Computed values

monoclinic CrNiBi<sub>2</sub>O<sub>6</sub> (P2<sub>1</sub>/c)
functional: r2SCAN+U
heat of formation: -1.5 eV atom⁻¹

tetragonal Pd<sub>6</sub>FeY (P4/mmm)
functional: DFT (r2SCAN)
heat of formation: -0.5 eV atom⁻¹

monoclinic ZnTeO<sub>3</sub> (zinc tellurite) (P2<sub>1</sub>/c)
functional: DFT (r2SCAN)
heat of formation: -1.3 eV atom⁻¹
lab value: ZnTeO3 (amorphous): formation enthalpy -689.6 kJ/mol

triclinic C<sub>30</sub>H<sub>32</sub>N<sub>6</sub>O<sub>2</sub> (P-1)
functional: r2SCAN+rVV10
heat of formation: -0.1 eV atom⁻¹

hexagonal ordered Ti<sub>2</sub>Hg<sub>0.5</sub>Cd<sub>0.5</sub>N (P-6m2)
functional: DFT (r2SCAN)
heat of formation: -1.1 eV atom⁻¹

monoclinic IrPdO<sub>4</sub> (P2/m)
functional: DFT (r2SCAN)
heat of formation: -0.7 eV atom⁻¹

monoclinic PtRu<sub>5</sub>Nb<sub>4</sub> (C2/m)
functional: DFT (r2SCAN)
heat of formation: -0.4 eV atom⁻¹

RbMn4S8 (R-3m)
functional: DFT (r2SCAN)
heat of formation: -0.9 eV atom⁻¹